First-principles data

formula	system	functional	remark	result
a-InGaZnO (In:Ga:Zn = 2:2:1)	O atom (bonded to 2 In and 1 Ga at 1.81 to 2.17 Å), defect-free, quenched sample 3	LAK on r2SCAN geometries	such values missed their lab check; a learned potential made the glass	C_Q(¹⁷O) 3.90 MHz
amorphous phase of InGaZnO4 (270 K/ps quench)	O atom (of a hydroxyl; neighbours In at 2.18 Å (which has 5 O), In at 2.20 Å (5 O), Zn at 2.45 Å (4 O); H at 0.990 Å; 0.99 Å from the defect) at an O vacancy holding two H (charge +2; as one H on metal and a hydroxyl; the missing O was bonded to 2 In and 2 Ga; nearest metals Ga at 1.8 Å, In at 2.0 Å, Ga at 2.4 Å, In at 2.6 Å and In at 3.7 Å)	LAK on r2SCAN geometries	such values missed their lab check; a learned potential made the glass	C_Q(¹⁷O) -5.35 MHz; EFG asymmetry parameter η 0.23
amorphous InGaO_x (In/Ga = 1/1)	O atom (bonded to 1 In and 2 Ga at 1.81 to 2.22 Å), defect-free, quenched sample 4	r2SCAN with semicore states	such values missed their lab check; a learned potential made the glass	C_Q(¹⁷O) 5.97 MHz
amorphous Ga-Zn oxide (Ga:Zn = 5:1)	O atom (bonded to 3 Ga at 1.81 to 1.95 Å), defect-free, quenched sample 2	DFT (r2SCAN)	such values missed their lab check; a learned potential made the glass	C_Q(¹⁷O) 4.10 MHz; EFG asymmetry parameter η 0.75
a-InGaZnO (In:Ga:Zn = 1:2:1)	O atom (bonded to 2 Ga and 1 Zn; 3.64 Å from the defect) at interstitial H (charge -1; as H on metal; nearest metals Zn at 1.7 Å, Ga at 1.9 Å, Ga at 2.5 Å, Ga at 2.8 Å and Zn at 3.1 Å)	HSE06 on r2SCAN geometries	such values missed their lab check; a learned potential made the glass; usually not the lowest form at this charge; includes a lasting rearrangement of the glass	C_Q(¹⁷O) 5.64 MHz
a-InGaZnO (In:Ga:Zn = 2:1:2)	O atom (bonded to 1 In, 1 Ga and 1 Zn; 3.32 Å from the defect) at interstitial H (charge +1; as a hydroxyl; nearest metals Zn at 2.5 Å, Zn at 2.6 Å, In at 2.8 Å, Zn at 2.9 Å and Zn at 3.0 Å)	LAK on r2SCAN geometries	such values missed their lab check; a learned potential made the glass	C_Q(¹⁷O) 4.26 MHz
a-InGaZnO (In:Ga:Zn = 1:1:2)	O atom (bonded to 2 In and 2 Zn; 2.69 Å from the defect) at interstitial H (charge +1; as a hydroxyl; nearest metals Ga at 2.4 Å, Zn at 2.5 Å, Zn at 2.6 Å, Zn at 2.8 Å and Ga at 2.9 Å)	HSE06 on r2SCAN geometries	such values missed their lab check; a learned potential made the glass	C_Q(¹⁷O) -2.02 MHz
a-InGaZnO (In:Ga:Zn = 10:1:1)	O atom (bonded to 4 In; to 3 In without the defect; 2.70 Å from the defect) at interstitial H (charge -1; as H on metal; nearest metals In at 1.8 Å, In at 2.7 Å, In at 2.7 Å, In at 3.1 Å and In at 3.1 Å)	DFT (r2SCAN)	such values missed their lab check; a learned potential made the glass; usually not the lowest form at this charge	C_Q(¹⁷O) -3.25 MHz; EFG asymmetry parameter η 0.42
a-InGaZnO (In:Ga:Zn = 3:1:1)	O atom (bonded to 4 In; 2.92 Å from the defect) at interstitial H (charge -1; as a hydroxyl; nearest metals Zn at 2.5 Å, Ga at 2.5 Å, Zn at 2.5 Å, In at 2.6 Å and In at 2.8 Å)	LAK on r2SCAN geometries	such values missed their lab check; a learned potential made the glass; it may ionize in a larger cell; metals trap two of the electrons, and in HSE06 such forms are almost never as stable as charge +1; includes a lasting rearrangement of the glass	C_Q(¹⁷O) 3.69 MHz
amorphous In-Zn oxide (In:Zn = 1:1)	O atom (bonded to 3 In and 1 Zn; to 2 In and 1 Zn without the defect; 3.62 Å from the defect) at interstitial H (charge -1; as a hydroxyl; nearest metals In at 2.6 Å, In at 2.6 Å, Zn at 2.7 Å, In at 2.7 Å and Zn at 2.7 Å)	DFT (r2SCAN)	such values missed their lab check; a learned potential made the glass; the structure isn't a minimum in HSE06; it may ionize in a larger cell; metals trap two of the electrons, and in HSE06 such forms are almost never as stable as charge +1; includes a lasting rearrangement of the glass; the sign means little, as η is near 1	C_Q(¹⁷O) 2.56 MHz; EFG asymmetry parameter η 0.91
a-InGaZnO (In:Ga:Zn = 1:3:6)	O atom (bonded to 1 In and 3 Zn at 1.94 to 2.13 Å), defect-free, quenched sample 3	DFT (r2SCAN)	such values missed their lab check; a learned potential made the glass	C_Q(¹⁷O) -3.32 MHz; EFG asymmetry parameter η 0.56
amorphous InZnO_x (In/Zn = 1/3)	O atom (bonded to 4 Zn at 1.90 to 2.06 Å), defect-free, quenched sample 2	LAK on r2SCAN geometries	such values missed their lab check; a learned potential made the glass	C_Q(¹⁷O) 1.35 MHz
a-InGaZnO (In:Ga:Zn = 5:1:3)	O atom (bonded to 3 In; 2.97 Å from the defect) at an O vacancy holding one H (charge +1; as H on metal; the missing O was bonded to 3 In and 1 Zn; nearest metals Zn at 1.8 Å, In at 2.2 Å, In at 2.3 Å, In at 2.5 Å and In at 3.6 Å)	LAK on r2SCAN geometries	such values missed their lab check; a learned potential made the glass	C_Q(¹⁷O) 3.78 MHz
a-InGaZnO (In:Ga:Zn = 1:3:2)	O atom (bonded to 1 In and 2 Ga; 2.35 Å from the defect) at interstitial H (charge +1; as a hydroxyl; nearest metals Zn at 2.4 Å, In at 2.4 Å, Zn at 2.5 Å, Zn at 2.7 Å and Zn at 2.7 Å)	DFT (r2SCAN)	such values missed their lab check; a learned potential made the glass	C_Q(¹⁷O) 5.33 MHz; EFG asymmetry parameter η 0.29
amorphous Ga2O3	O atom (bonded to 3 Ga; 2.75 Å from the defect) at an O vacancy (charge +2; the missing O was bonded to 3 Ga; nearest metals Ga at 2.2 Å, Ga at 2.4 Å, Ga at 2.7 Å, Ga at 3.4 Å and Ga at 3.5 Å)	HSE06 on r2SCAN geometries	such values missed their lab check; a learned potential made the glass	C_Q(¹⁷O) 5.23 MHz
amorphous InZnO_x (In/Zn = 1/2)	O atom (bonded to 1 In and 3 Zn at 1.93 to 2.14 Å), defect-free, quenched sample 1	LAK on r2SCAN geometries	such values missed their lab check; a learned potential made the glass	C_Q(¹⁷O) -4.05 MHz
amorphous InGaO_x (In/Ga = 1/2)	O atom (bonded to 3 In; to 2 In and 1 Ga without the defect; 1.81 Å from the defect) at an O vacancy (charge +2; the missing O was bonded to 4 In; nearest metals In at 2.0 Å, In at 2.2 Å, In at 2.5 Å, Ga at 3.2 Å and In at 3.5 Å)	LAK on r2SCAN geometries	such values missed their lab check; a learned potential made the glass; includes a lasting rearrangement of the glass	C_Q(¹⁷O) 2.77 MHz
a-InGaZnO (In:Ga:Zn = 2:3:1)	O atom (bonded to 1 In and 2 Ga at 1.86 to 2.15 Å), defect-free, quenched sample 2	HSE06 on r2SCAN geometries	such values missed their lab check; a learned potential made the glass	C_Q(¹⁷O) 5.46 MHz
a-InGaZnO (In:Ga:Zn = 3:2:1)	O atom (bonded to 1 In, 2 Ga and 1 Zn; 2.50 Å from the defect) at an O vacancy holding two H (charge 0; as two H on metals; the missing O was bonded to 2 In and 1 Zn; nearest metals In at 2.0 Å, Zn at 2.3 Å, In at 2.4 Å, Ga at 2.8 Å and Ga at 3.4 Å)	DFT (r2SCAN)	such values missed their lab check; a learned potential made the glass	C_Q(¹⁷O) -2.99 MHz; EFG asymmetry parameter η 0.66
amorphous GaZnO_x (Ga/Zn = 1/5)	O atom (bonded to 4 Zn; 3.25 Å from the defect) at an O vacancy (charge 0; the missing O was bonded to 4 Zn; nearest metals Zn at 1.6 Å, Zn at 1.7 Å, Zn at 1.7 Å, Zn at 1.9 Å and Zn at 3.7 Å)	HSE06 on r2SCAN geometries	such values missed their lab check; a learned potential made the glass	C_Q(¹⁷O) 4.82 MHz
a-InGaZnO (In:Ga:Zn = 4:1:1)	O atom (bonded to 2 In and 1 Ga; 2.91 Å from the defect) at an O vacancy (charge 0; the missing O was bonded to 4 In; nearest metals In at 1.6 Å, In at 2.0 Å, In at 2.2 Å, In at 2.6 Å and Ga at 3.7 Å)	LAK on r2SCAN geometries	such values missed their lab check; a learned potential made the glass; it may ionize in a larger cell	C_Q(¹⁷O) 4.61 MHz
amorphous In-Ga-Zn oxide (In:Ga:Zn = 3:1:2)	O atom (bonded to 2 In and 2 Zn at 1.91 to 2.37 Å), defect-free, quenched sample 2	DFT (r2SCAN)	such values missed their lab check; a learned potential made the glass	C_Q(¹⁷O) -2.43 MHz; EFG asymmetry parameter η 0.55